First-principles data

- low-quartz SiO2(0001) with 9.7 geminal silanol groups per square nanometre, one impact of a neutral 50 eV Ar atom, incident along the normal, aimed at a point 0.1 Å from the highest Si atom, on a line that passes 1.36 Å from O at the top and 1.42 Å from O 0.2 Å below the top, slab at 0 K, depths below the host's highest atom, negative above it: r2SCAN molecular dynamics (remark: one trajectory, not a mean) nearest-neighbor distance of the projectile at t = 36 fs 2.16 Å, nearest-neighbor distance of the projectile at t = 59.4 fs 2.16 Å, nearest-neighbor distance of the projectile at t = 82 fs 2.21 Å, nearest-neighbor distance of the projectile at t = 104.8 fs 2.49 Å, nearest-neighbor distance of the projectile at t = 127.7 fs 2.76 Å, nearest-neighbor distance of the projectile at t = 149.6 fs 3.22 Å
- ferroelectric orthorhombic hafnium oxide, N_O–Ti_Hf complex, charge 0, spin 1/2, on the O site with 3 Hf at a mean 2.10 Å, about C1 symmetry, nucleus: Ti with 1 N at 1.94 Å and 6 O at 2.03 to 2.28 Å, part of the defect, 1.94 Å from the atom with the most spin: DD-PBE0 on HSE06 geometries (remark: this charge is never the stable one; the electron may be partly the host's own) atomic spin population (Voronoi partitioning) -0.017 electrons